DFT results

r2SCAN+rVV10 gives a free-standing (112) film of 8 cation layers cut from tetragonal (P42/nmc) HfO2 (indexed on a 3.6 × 3.6 × 5.2 Å cell, with 3 × (O replaced by NH) on each face per 36 Å² cell) (remark: not checked against measurements) a cation interlayer relaxation Δd_1,2 vs. bulk (counted from the surface inward, top and bottom averaged) of -14.4 %, a cation interlayer relaxation Δd_2,3 vs. bulk (counted from the surface inward, top and bottom averaged) of 5.0 %, a cation interlayer relaxation Δd_3,4 vs. bulk (counted from the surface inward, top and bottom averaged) of 1.3 % and a cation interlayer relaxation Δd_4,5 vs. bulk (counted from the surface inward, top and bottom averaged) of -1.3 %. r2SCAN+rVV10 predicts that a free-standing (010) film of 6 cation layers cut from monoclinic (P21/c) Hf0.5Zr0.5O2 (Hf and Zr in alternate planes, with 2 × (O added as a peroxide) on each face per 27 Å² cell) (remark: not checked against measurements) has a cation interlayer relaxation Δd_1,2 vs. bulk (counted from the surface inward, top and bottom averaged) of -9.4 %, a cation interlayer relaxation Δd_2,3 vs. bulk (counted from the surface inward, top and bottom averaged) of 1.6 % and a cation interlayer relaxation Δd_3,4 vs. bulk (counted from the surface inward, top and bottom averaged) of -0.7 %. r2SCAN+rVV10 gives a free-standing (001) film of 6 cation layers cut from tetragonal (P42/nmc) ZrO2 (indexed on a 3.6 × 3.6 × 5.2 Å cell, with 2 HCl taken up on each face per 26 Å² cell) (remark: not checked against measurements) a cation interlayer relaxation Δd_1,2 vs. bulk (counted from the surface inward, top and bottom averaged) of -1.2 %, a cation interlayer relaxation Δd_2,3 vs. bulk (counted from the surface inward, top and bottom averaged) of 0.0 % and a cation interlayer relaxation Δd_3,4 vs. bulk (counted from the surface inward, top and bottom averaged) of 0.1 %.